Computed values

transition-state theory on r2SCAN+rVV10 run on bare Ru(0001) surface, reaction Hf(NEtMe)4 → Hf(NEtMe)3* + NEtMe* (Hf(NEtMe)4 = tetrakis(ethylmethylamido)hafnium) at a full inhibitor layer of acetylacetone (enol) (bound by Hacac → C5H7O2* + ½ H2; 2.5 per nm²), less one molecule per cell,, A = 1.57 nm², P = 10 Pa (remark: not checked against measurements; from a constrained structure, not a true saddle; with estimated vibrations) finished: log10 of the prefactor of the reaction from the adsorbed state in s⁻¹ (250 °C) = 9.7, log10 of the rate constant of the reaction from the adsorbed state in s⁻¹ (250 °C) = -0.5
transition-state theory on r2SCAN+rVV10 run on a-HfO2 with a surface OH coverage of 6.7 per nm², reaction HfI4 → HfI4* (between the inhibitors) at a full inhibitor layer of (dimethylamino)trimethylsilane (bound by SiMe3(NMe2) + H* → SiC3H9* + C2H7N; 2.5 per nm²), less one molecule per cell,, A = 1.19 nm², P = 10 Pa (remark: not checked against measurements; a higher saddle may lie on the way; a lower path may exist; from a constrained structure, not a true saddle; one patch of a glass that a learned potential made; the top may be a constrained point on the way into the layer; with estimated vibrations) finished: log10 of the prefactor of the reaction from the adsorbed state in s⁻¹ (250 °C) = 13.5, log10 of the rate constant of the reaction from the adsorbed state in s⁻¹ (250 °C) = 4.9
transition-state theory on r2SCAN+rVV10 run on bare W(110), reaction [C6H13S]* + MoCl5 → Cl* + [C6H13S]MoCl4 at a full inhibitor layer of hexanethiol (bound by HexSH → C6H13S* + ½ H2; 6.1 per nm²), less one molecule per cell,, 1.48 nm² cell, gas at 10 Pa (remark: not checked against measurements; each molecule is taken to wait as the bound ion; from a constrained structure, not a true saddle; the adsorbed precursor is ionized, so this holds only at about one per cell; the reference layer relaxed to a lower form; the top may be a constrained point on the way into the layer; with estimated vibrations) finished: log10 of the prefactor of the reaction from the adsorbed state in s⁻¹ (400 °C) = 12.2, log10 of the rate constant of the reaction from the adsorbed state in s⁻¹ (400 °C) = 3.7
transition-state theory on r2SCAN+rVV10 run on amorphous SiO2 with 4.1 OH per nm², carrying the product of O-H* + Mo(PhEt)2 → O-Mo(PhEt)(PhEt·H)*, reaction Mo(PhEt)(PhEt·H)* + H2 → Mo(PhEt·H)(H2)* + PhEt (with the co-reactant's H-H bond parted), A = 1.45 nm², P = 10 Pa (remark: not checked against measurements; a lower path may exist; one patch of a glass that a learned potential made; the precursor's own reaction is doubtful; the slab has a lower form; with estimated vibrations) finished: log10 of the prefactor of the reaction from the adsorbed state in s⁻¹ (250 °C) = 11.3, log10 of the rate constant of the reaction from the adsorbed state in s⁻¹ (250 °C) = 0.5
transition-state theory on r2SCAN+rVV10 run on amorphous Si3N4 with 4.3×10¹⁴ cm⁻² NH2 and 4.3×10¹⁴ cm⁻² NH, reaction [C2H3O2]* + Ru(cymene)(chd) → [C2H3O2]Ru(cymene)* + chd (Ru(cymene)(chd) = (1,3-cyclohexadiene)(p-cymene)ruthenium) at a full inhibitor layer of acetic acid (bound by AcOH + NH2* → C2H3O2* + NH3; 4.3 per nm²), less one molecule per cell,, A = 1.16 nm², P = 10 Pa (remark: not checked against measurements; from a constrained structure, not a true saddle; its edge-sharing tetrahedra may be unusually reactive; one patch of a glass that a learned potential made; the slab has a lower form; the true top may be higher; with estimated vibrations) finished: log10 of the prefactor of the reaction from the adsorbed state in s⁻¹ (250 °C) = 14.2, log10 of the rate constant of the reaction from the adsorbed state in s⁻¹ (250 °C) = -17.3
transition-state theory on r2SCAN+rVV10 run on amorphous Al2O3 with 7.2 OH per nm², reaction Ru(tmm)(CO)3 → Ru(tmm)(CO)2* + CO (Ru(tmm)(CO)3 = tricarbonyl(trimethylenemethane)ruthenium) at a full inhibitor layer of acetylacetone (enol) (bound by Hacac + OH* → C5H7O2* + H2O; 3.6 per nm²), less one molecule per cell,, 1.11 nm² cell, gas at 10 Pa (remark: not checked against measurements; an unconfirmed saddle; one patch of a glass that a learned potential made; the slab has a lower form; with estimated vibrations) finished: log10 of the prefactor of the reaction from the adsorbed state in s⁻¹ (250 °C) = 13.4, log10 of the rate constant of the reaction from the adsorbed state in s⁻¹ (250 °C) = -7.1